Within DFT (PBEsol), Tl2NiSnTe4 (I-42m, no. 121) (remark: doubtful: it relaxed to a cell whose proportions differ from the given one's by over 8%) is found to have a magnetic moment of 0.00 μB/atom.

Within rSCAN, MgTiO3 (R32) (R32 order with 75% unlike pairs) (remark: doubtful: it includes the strain energy of another functional's geometry) is found to have an energy measured from that of the R-3 ordering with an unlike-pair fraction of 25% of 52.87 meV/atom.

Hf2PtSe6 (R-3) was studied in r2SCAN+D3(BJ), where its mean atomic volume equals 24.1 A^3/atom.

Within MACE-MPA-0 (machine-learned potential), Nb2CSe2 (R-3m, no. 166) (started as C2/m) (remark: doubtful: it includes the strain energy of another functional's geometry) is found to have a heat of formation of -0.77 eV atom⁻¹.

Al3B2P3As2 (R3m, no. 160) was studied in hybrid DFT (HSE06) (remark: doubtful: it includes the strain energy of another functional's geometry), where its heat of formation equals -0.30 eV atom⁻¹.

ScPb2NbO6 (P4/mmm) was studied in DFT (PBEsol) (remark: doubtful), where its hole eff. mass (directional harmonic avg.) equals 0.453 m0.

Pd6Si (P4/mmm, no. 123) (at 6 GPa) was studied in OFR2, where its mean atomic volume equals 14.4 A^3/atom.

LaAu4Al3 (P4/mmm, no. 123) was studied in PET-OMAD-S (machine-learned potential), where its single-crystal elastic constant C44 equals 22.39 GPa, its Poisson's ratio (Hill) equals 0.382, its polycrystalline longitudinal sound velocity equals 3.525 km s⁻¹, its S-wave velocity of the polycrystalline material equals 1.538 km s⁻¹ and its Debye temperature Θ_D from the average sound velocity equals 191.9 K.

Within PET-MAD-S 1.6+D3(BJ) (machine-learned potential), La3CuSiSe7 (P6_3, no. 173) is found to have a mean atomic volume of 25.1 A^3/atom.

ZrNi2As2 (I4/mmm, no. 139) was studied in PET-OMat-S (machine-learned potential) (remark: without LO-TO splitting), where its top zone-centre optical mode equals 277 1/cm.

Within PBEsol+D4, CsHSe (P2_1/m, no. 11) (remark: without LO-TO splitting) is found to have a top zone-centre optical mode of 2286 1/cm.

PdFe2Te4 (C2/m, no. 12) (spins up-up-down-down) was studied in DFT (r2SCAN) (remark: doubtful), where its total energy with respect to the ferromagnetically initialised state equals -41.41 meV per Fe atom.

Within DFT (PBEsol), ordered Ta0.5Nb0.5Mo6 (R-3, no. 148) (-0.75% biaxial strain in the (0001) plane) is found to have a mean atomic volume of 15.5 A^3/atom.

Within GW (G0W0 from r2SCAN), BaCaTi2O6 (Pmm2) (-2.4% biaxial strain in the (100) plane) is found to have a calculated lowest direct bandgap of 3.676 eV.

Within DFT (LDA), indium selenobromide (P3m1, no. 156) is found to have a hole eff. mass (directional harmonic avg.) of 0.614 m0.

ScMnCl5 (C2/c, no. 15) (spins up-down-up-down) was studied in DFT (r2SCAN), where its magnetic moment equals 0.00 μB/atom.